DFT results

compound & system & method & result \\
\hline
gaseous Ru(dmbd)(CO)3⁺ & doublet, cation of: tricarbonyl(2,3-dimethylbutadiene)ruthenium & ωB97X-D3(BJ) & zero-point energy 4.648 eV \\
gaseous In(O2CH)⁻ & doublet, anion of: (formato)indium & ωB97X-D3(BJ) & zero-point energy 0.602 eV; lowest harmonic wavenumber 80 cm-1; highest harmonic wavenumber 2885 cm-1 \\